{"formula": "monoclinic CrNpOSe2", "sg": "C2/m, #12", "xc": "r2SCAN", "resistivity times mean free path along worst axis [×10⁻¹⁶ Ω m²]": 395, "spin polarisation of current [%]": 100}
{"formula": "Y2Au4In3", "sg": "P-3m1", "xc": "r2SCAN", "absorption of a small sphere in water (400 to 700 nm) [μm²/μm³]": 19, "absorption of a small sphere in water (700 to 1350 nm) [μm²/μm³]": 2.7}
{"formula": "monoclinic strontium chromium molybdenum oxide (Sr4CrMoO8)", "sg": "C2/m, #12", "xc": "r2SCAN", "mean spins with what they induce (Cr) [μB]": 2.79, "mean spins with what they induce (Mo) [μB]": 0.97}
{"formula": "orthorhombic Sc-Zn-Ga-Al compound ScZnGaAl", "sg": "Pmmm, #47", "xc": "r2SCAN", "interband ε2 (0.5 eV)": 19, "interband ε2 (0.75 eV)": 20, "interband ε2 (1 eV)": 20, "interband ε2 (1.25 eV)": 20, "interband ε2 (1.5 eV)": 22, "interband ε2 (2 eV)": 32}
{"formula": "triclinic europium nickel titanium oxide (Eu4NiTi3O12)", "sg": "P-1, #2", "xc": "r2SCAN+U", "energy of formation [eV/atom]": -3.25}
{"formula": "monoclinic Pb3(SeO3)2I2", "sg": "C2/c, #15", "xc": "r2SCAN", "mean Bader charge (Pb) [e]": 1.38, "mean Bader charge (Se) [e]": 2.01, "mean Bader charge (I) [e]": -0.58, "mean Bader charge (O) [e]": -1.17}
{"formula": "tetragonal cesium hafnium selenide (Cs4HfSe4)", "sg": "I-42m, #121", "xc": "r2SCAN+rVV10", "electron density of states mass [m_e]": 0.91, "effective density of conduction states at 300 K [per cm³]": 2.2e+19, "distance to the next conduction band [eV]": 0.30, "hole mass [m_e]": 3.1, "hole density of states mass [m_e]": 4.8, "effective density of valence states at 300 K [per cm³]": 2.7e+20}
{"formula": "triclinic calcium yttrium cobalt oxide (Ca9Y3Co4O24)", "sg": "P1, #1", "xc": "r2SCAN+U", "mean Bader basin volume (Ca) [Å³]": 11.4, "mean Bader basin volume (Y) [Å³]": 12.3, "mean Bader basin volume (Co) [Å³]": 6.4, "mean Bader basin volume (O) [Å³]": 13.9}